Computed values

At the GGA-PBEsol level, the Si(111) surface with 2/3 ML of H and 1/3 ML of I at a strain of −1.6% shows an E_grafting of -0.270 eV per site.
According to GGA-PBEsol, mixed H/I-terminated Ge(111) (H:I = 2:1) has an E_grafting of -0.286 eV per site.
At the GGA-PBEsol level, H/diamond(111) at a strain of −1% shows an E_grafting of 0.000 eV per site.
According to GGA-PBEsol, the Si(111) surface with 2/3 ML H and 1/3 ML SH at a strain of +1% has an E_grafting of -0.139 eV per site.